Cd2SnBr6 [C2/m] by PBEsol+D3 → theoretical bandgap energy 2.1 eV
Ir2PdGa3 [P4/mmm], (110) surface, 8.2 Å film by HISS → theoretical bandgap energy 0.0 eV
KIO2F2 [Pca21], (100) surface, 12.4 Å film by PBEsol → theoretical bandgap energy 3.9 eV
AlAsSiS [P3m1], freestanding sheet, 1 layer by GW (G0W0@HSE06) → theoretical bandgap energy 3.2 eV
Cs2CdGeTe4 [I-42m] by HISS+SOC → theoretical bandgap energy 1.5 eV
Ta2WMn [Pmma] by AM05 → theoretical bandgap energy 0.0 eV
Sc8Hf2Zr [P-1] by HISS → theoretical bandgap energy 0.0 eV
LuZnSn2(100) surface [P4/nmm], 4.3 Å film by LDA → theoretical bandgap energy 0.0 eV
Nb, slab model of the (001) surface, about 14 Å thick by HSE06 → theoretical bandgap energy 0.0 eV
Mg2TiAu3 [P4/mmm] by vdW-DF-C09 → theoretical bandgap energy 0.0 eV
PdNi2B [Cmcm], (001) surface, 6.6 Å film by PBEsol → theoretical bandgap energy 0.0 eV
LaAuSn(110) surface [F-43m], 12.2 Å film by LDA → theoretical bandgap energy 0.0 eV
La2YBiTe2 [C2] by HSE06 → theoretical bandgap energy 0.0 eV
Pb3Sn2S2Te3(010) surface [Cm], 6.5 Å film by HISS+SOC → theoretical bandgap energy 0.6 eV
NdSF(001) surface [P4/nmm], 6.8 Å film by HSE06 → theoretical bandgap energy 2.7 eV [lab value: bulk NdSF (tetragonal, PbFCl type, P4/nmm): optical gap 2.6 eV (diffuse reflectance)]
Mo3Pd2N [P4132] by TASK → theoretical bandgap energy 0.0 eV
ScHfSn(100) surface [P4/nmm], 8.4 Å film by r²SCAN → theoretical bandgap energy 0.0 eV
Cs2KRbCa4Bi4 [I4mm] by DD-RSH-CAM+SOC → theoretical bandgap energy 1.3 eV
RbScGeCl6 [P312] by OFR2 → theoretical bandgap energy 3.3 eV
CdP2 [Pna2_1] by GLLB-SC → theoretical bandgap energy 2.4 eV [lab value: CdP2 (phase not stated): band gap 2.02 eV]
Nb3Pd, slab model of the (010) surface, about 9 Å thick ({110} on the underlying cubic axes), with V for the outermost Nb by r²SCAN (remark: doubtful) → theoretical bandgap energy 0.0 eV
Ag4Cd2SiGeS8 [Pm] by HSE06 → theoretical bandgap energy 2.0 eV
SrWO4(010) surface [P2/c], 17.3 Å film by HISS → theoretical bandgap energy 5.7 eV
La2AlSi(010) surface [Amm2], 6.7 Å film by HISS+SOC → theoretical bandgap energy 0.0 eV
ScAlGe(100) surface [Cmcm], 5.9 Å film by HSE06 → theoretical bandgap energy 0.0 eV
In2Cu2Sn [C2/c] by HSE06 → theoretical bandgap energy 0.0 eV
CoPTe(100) surface [Pmn2_1], 9.0 Å film by LDA → theoretical bandgap energy 0.0 eV
Hf4FePt [P4/mcc] by BLYP → theoretical bandgap energy 0.0 eV
KSnH(100) surface [Ama2], 7.0 Å film by TASK (remark: doubtful) → theoretical bandgap energy 2.2 eV
NbV3S12 [P1] by r²SCAN+D3(BJ) → theoretical bandgap energy 0.0 eV
NiGaO3, slab model of the (001) surface, about 9 Å thick ({0001} on the underlying hexagonal axes), with In for the outermost Ga by r²SCAN → theoretical bandgap energy 0.7 eV
HfSn2S6 [P-31m] by SCAN → theoretical bandgap energy 1.1 eV